Simulation summary

* Sr3AlAs3 (space group Cmce, #64): r2SCAN+rVV10 average volume of strontium atoms by Bader partitioning 20.8 Å3, average volume of aluminum atoms by Bader partitioning 7.3 Å3, average volume of arsenic atoms by Bader partitioning 43.2 Å3
* silica (SiO2) (space group Ima2, #46): DFT (r2SCAN) average volume of silicon atoms by Bader partitioning 2.7 Å3, average volume of oxygen atoms by Bader partitioning 18.5 Å3
* Au4Ge (space group Cmmm, #65): DFT (r2SCAN) average volume of gold atoms by Bader partitioning 19.9 Å3, average volume of germanium atoms by Bader partitioning 13.0 Å3
* C8H20N14Ni (space group P-1, #2): r2SCAN+rVV10 average volume of nickel atoms by Bader partitioning 9.3 Å3, average volume of carbon atoms by Bader partitioning 7.2 Å3, average volume of nitrogen atoms by Bader partitioning 12.5 Å3, average volume of hydrogen atoms by Bader partitioning 5.0 Å3
* La2Ni3IrP4 (space group P-4m2, #115): DFT (r2SCAN) average volume of lanthanum atoms by Bader partitioning 19.0 Å3, average volume of nickel atoms by Bader partitioning 11.9 Å3, average volume of iridium atoms by Bader partitioning 19.1 Å3, average volume of phosphorus atoms by Bader partitioning 16.4 Å3
* Sr3NpO6 (space group R-3, #148): r2SCAN+U average volume of strontium atoms by Bader partitioning 17.9 Å3, average volume of neptunium atoms by Bader partitioning 14.2 Å3, average volume of oxygen atoms by Bader partitioning 17.6 Å3
* Zr5Ru19P12 (space group P-62m, #189): DFT (r2SCAN) average volume of zirconium atoms by Bader partitioning 13.7 Å3, average volume of ruthenium atoms by Bader partitioning 15.1 Å3, average volume of phosphorus atoms by Bader partitioning 13.2 Å3
* C13H13NO2 (space group P2_1, #4): r2SCAN+rVV10 average volume of carbon atoms by Bader partitioning 10.2 Å3, average volume of hydrogen atoms by Bader partitioning 6.0 Å3, average volume of oxygen atoms by Bader partitioning 14.3 Å3, average volume of nitrogen atoms by Bader partitioning 16.8 Å3